- the aqueous cleavage of the Si-H bond of Si(SiH3)3-H (a cluster model of silicon) by H3PO4, 3 further explicit waters, etchant at 1 mol/L, direct path with no adduct: PBE0-D3(BJ)/SMD//B3LYP-D4 (remark: this method missed its lab check) Gibbs energy of the reactant complex relative to the separated reactants (25 °C) 25.3 kJ/mol, Gibbs energy of the transition state relative to the separated reactants (Si-O forms, Si-H breaks and 2 H transfers, 25 °C) 111.5 kJ/mol, Gibbs energy of the product complex relative to the separated reactants (25 °C) -15.9 kJ/mol
- aqueous oxidation of the Ge-Si bond of GeH-Si at a corner of a ten-atom cage cut from silicon and capped with H, as on a (111) face, with Si elsewhere (a cluster model of SiGe) by peracetic acid, multistep oxidation in 1 M etchant with 3 extra explicit solvent waters: PBE0-D3(BJ)/SMD//B3LYP-D4 (remark: this method missed its lab check) Gibbs energy of the reactant complex relative to the separated reactants (25 °C) 21.0 kJ/mol, Gibbs energy of the first transition state relative to the separated reactants (Si-O forms and 2 H transfers, 25 °C) 90.3 kJ/mol, Gibbs energy of the intermediate relative to the separated reactants (with the bond whole, 25 °C) 87.0 kJ/mol, Gibbs energy of the second transition state relative to the separated reactants (Ge-O forms, Ge-Si breaks, O-O breaks and 2 H transfers, 25 °C) 99.9 kJ/mol, Gibbs energy of the product complex relative to the separated reactants (25 °C) -360.7 kJ/mol
- aqueous oxidation of the Si-Si bond of SiH-Si at a corner of a ten-atom cage cut from silicon and capped with H, as on a (111) face (a cluster model of silicon) by peracetic acid, 3 additional explicit water molecules, 1 M etchant, single-step oxidation: LC-ωPBE-D3(BJ)/SMD//B3LYP-D4 (remark: this method missed its lab check) Gibbs energy of the reactant complex relative to the separated reactants (25 °C) 19.5 kJ/mol, Gibbs energy of the transition state relative to the separated reactants (2 Si-O bonds form, Si-Si breaks, O-O breaks and H transfer, 25 °C) 142.5 kJ/mol, Gibbs energy of the product complex relative to the separated reactants (25 °C) -435.9 kJ/mol
- aqueous cleavage of the Si-H bond of Si(OSiH3)(SiH3)(OH)-H (a cluster model of silicon with oxygen) by F⁻, associative attack at 1 molar etchant, with 3 more water molecules included explicitly: r²SCAN-D4/SMD//B3LYP-D4 (remark: this method missed its lab check) Gibbs energy of the reactant complex relative to the separated reactants (25 °C) 18.3 kJ/mol, Gibbs energy of the first transition state relative to the separated reactants (Si-F forms, 25 °C) 31.6 kJ/mol, Gibbs energy of the intermediate relative to the separated reactants (adduct, 25 °C) 20.5 kJ/mol, Gibbs energy of the second transition state relative to the separated reactants (Si-H breaks and 2 H transfers, 25 °C) 47.6 kJ/mol, Gibbs energy of the product complex relative to the separated reactants (25 °C) -78.2 kJ/mol